| Formula | Space group | System | Functional | Result |
|---|---|---|---|---|
| CsMoF3 | Pm-3m | on the lattice of CsMnF3 | GGA-PBEsol | mean NN distance 2.322 Å; mean distance between the molybdenum site and the 6 closest atoms 2.144 Å |
| silica (SiO₂) | No. 46 | under uniaxial strain of +1.5% in the [100] direction, other dimensions fixed | GGA-PBEsol | mean NN distance 1.617 Å; shortest center-to-vertex distance in the O coordination polyhedron 1.612 Å; longest O bond length in the first coordination shell 1.627 Å |
| GaAlP₂ | No. 156 | under uniaxial strain of +1.6% in the [0001] direction, other dimensions fixed | GGA-PBE | mean NN distance 2.389 Å; shortest center-to-vertex distance in the P coordination polyhedron 2.386 Å; longest P bond length in the first coordination shell 2.418 Å |
| Pt₂Ni₂Ga₃Al₃ | No. 6 | +3% biaxial strain in (001), no Poisson relaxation | GGA-PBE | mean NN distance 2.527 Å; shortest center-to-vertex distance in the Ni coordination polyhedron 2.467 Å; longest Ni bond length in the first coordination shell 2.962 Å |